r2SCAN meta-GGA run on Ag1 Fe1 La3 in C2/m, monoclinic finished: net magnetic moment = 0.46 μB per atom